DFT results

We ran r2SCAN meta-GGA on a (112̄0)-oriented surface of ScFrSe₂ (space group P6₃/mmc, #194) (film 8.0 angstroms in thickness) and found that its ionization potential (IP) is 4.22 eV.

We ran HSE06 hybrid DFT on a neutral gallium vacancy in GaIrZr₄ (space group I422, #97) (pure-element reservoirs, 24-atom supercell) (remark: doubtful: it includes the strain energy of another functional's geometry) and found that its formation enthalpy is 2.73 eV.

We ran r2SCAN+SOC on a neutral platinum vacancy in Pd₃Pt₃GeSi₂ (space group P3, #143) (27 atoms per supercell) and found that its density of electronic states g(E) within roughly 0.4 eV on either side of the Fermi level is 0.234 states/eV per atom.

When a titanium dopant on a zirconium site in Bi₂VZr₃Hf₃ (space group P31m, #157) (1/9 substitution) is calculated with mBEEF (remark: doubtful: it includes the strain energy of another functional's geometry), the substitutional energy is 0.52 eV.

When the neutral lithium interstitial in LaOH (space group R3̄m, #166) (24 atoms per supercell) is calculated with AM05, the total magnetic moment per cell is 1 μ_B and the max. atomic spin moment m_s is 0.027 μ_B.

We ran r2SCAN meta-GGA on a (010)-oriented surface of GeO₂ (space group Pna2₁, #33) (film 10.8 angstroms in thickness) and found that its ionization potential (IP) is 8.18 eV.

We ran r2SCAN meta-GGA on neutral antisite silicon on the gold sublattice in AuYLaSi₃ (space group Fmmm, #69) (24 atoms per supercell) and found that its density of electronic states g(E) within roughly 0.4 eV on either side of the Fermi level is 0.333 states/eV per atom.

When a (001)-oriented surface of GdLiO₂ (space group Pnma, #62) (film 7.9 angstroms in thickness) is calculated with HSE06 hybrid DFT, the theoretical bandgap is 3.12 eV.

We ran MS-PBEl on a (001) thin film of Co₂Zr₂Sc₃ (thickness t ≈ 15 Å (ordered-cell indices)) and found that its density of electronic states g(E) within roughly 0.2 eV on either side of the Fermi level is 1.281 states/eV per atom.

When the (11-20) surface of RhTeS2 (space group R-3m) (7.1 Å film) is calculated with r2SCAN meta-GGA, the surface energy γ is 0.69 J/m².

We ran r2SCAN+D3(BJ) on a carbon dopant on a phosphorus site (site 1 of 2) in Al₂In₂NP₃ (space group Pmm2, #25) (1/12 substitution) and found that its substitutional energy is 2.52 eV.

When a neutral aluminum vacancy in AlTi₇ (space group Fm3̄m, #225) (32-atom host supercell, Al-rich regime) is calculated with DFT (PBEsol), the formation enthalpy is 3.39 eV.

When ScInGaAl2N5 (space group C2221) is calculated with HSE06 hybrid DFT, the theoretical bandgap is 3.46 eV.

We ran r2SCAN meta-GGA on ordered CaPtSi₀.₇₅Ge₀.₂₅ (space group R3, #146) and found that its polycrystalline transverse sound velocity is 1.661 km s⁻¹ and its Θ_D (elastic) is 201.0 K.

We ran DFT (PBEsol) on MgCd2S2Se (space group Cm) and found that its volume is 25.2 Å3/atom.

We ran HSE06 hybrid DFT on Ca₃SiS (space group Imma, #74) (remark: doubtful: it includes the strain energy of another functional's geometry) and found that its formation energy is -1.04 eV/atom.

We ran r2SCAN meta-GGA on PtNiNb₂ (space group C2/m, #12) and found that its density of electronic states g(E) within roughly 0.4 eV on either side of the Fermi level is 0.897 states/eV per atom.

We ran PBEsol+DMFT on a sheet of MnCoS2 (space group P-4m2) (3 layers) and found that its largest persistent d-electron local moment in the paramagnet is 0.789 μ_B, its maximum instantaneous local moment of a d shell is 2.169 μ_B and its m*/m_band is 1.748.

We ran vdW-DF-cx on La4AgAl (space group P4/mmm) and found that its theoretical bandgap is 0.00 eV.

We ran HSE06 hybrid DFT on a phosphorus dopant on an oxygen site (5-fold site) in perovskite VLaO₃ (space group Pnma, #62) (1/24 substitution) (remark: not the ground state) and found that its substitutional energy is 6.87 eV.

When a (001)-oriented surface of orthorhombic InYO₃ (film 10.9 angstroms in thickness) is calculated with r2SCAN+D3(BJ), the CBM depth below vacuum is 3.38 eV.

When ordered Ba₀.₅Sr₀.₅Ge₂Sb₂ (space group P2/m, #10) is calculated with DFT-LDA (remark: doubtful: it includes the strain energy of another functional's geometry), the formation energy is -0.30 eV/atom.

When neutral antisite sulfur on the tellurium sublattice (site 2 of 3) in ordered NbWS₂.₅Te₁.₅ (space group P3m1, #156) (36 atoms per supercell) is calculated with MS-PBEl, the density of electronic states g(E) within roughly 0.4 eV on either side of the Fermi level is 0.439 states/eV per atom.

We ran PET-OMat-S (machine-learned potential) on ordered Mg₀.₈Zn₀.₂Se (space group I4̄m2, #119) and found that its elastic modulus C44 is 23.04 GPa, its VRH Poisson's ratio is 0.335, its longitudinal acoustic velocity (polycrystalline average) is 4.422 km s⁻¹, its polycrystalline transverse sound velocity is 2.200 km s⁻¹ and its Θ_D (elastic) is 247.2 K.

When Zn₂NiScY₂ (space group P2/m, #10) is calculated with r2SCAN meta-GGA, the polycrystalline transverse sound velocity is 2.634 km s⁻¹ and the Θ_D (elastic) is 321.3 K.

When a (001)-oriented surface of Ni₈Te (space group I4/mmm, #139) (film 7.2 angstroms in thickness) is calculated with SevenNet-0 (machine-learned potential), the surface energy γ is 1.45 J/m².

When a neutral hafnium vacancy (13-fold site) in In₂PtHf₆ (space group P6̄2m, #189) (27 atoms per supercell) is calculated with optB88-vdW, the density of electronic states g(E) within roughly 0.4 eV on either side of the Fermi level is 0.885 states/eV per atom.

When MoSiGe (space group P3₂12, #153) is calculated with RPA@r2SCAN, the formation energy is -0.24 eV/atom.

When a (112̄0)-oriented surface of ordered Cd₀.₆Zn₀.₄S₀.₄Te₀.₆ (space group R3m, #160) (film 8.5 angstroms in thickness) is calculated with DFT (PBEsol), the ionization potential (IP) is 5.45 eV.

When Al₃Cu₂CoZrSc₂ (space group Amm2, #38) is calculated with SG4, the density of electronic states g(E) within roughly 0.4 eV on either side of the Fermi level is 0.871 states/eV per atom.

When a chromium dopant on a niobium site in Mo₃Nb₂Ti (space group P4/mmm, #123) (1/8 substitution) is calculated with BEEF-vdW, the density of electronic states g(E) within roughly 0.4 eV on either side of the Fermi level is 1.041 states/eV per atom.

When neutral antisite cobalt on the scandium sublattice in CoIrHfSc (space group F4̄3m, #216) (pure-element reservoirs, 32-atom supercell) is calculated with optPBE-vdW (remark: doubtful: it includes the strain energy of another functional's geometry), the formation enthalpy is 2.00 eV.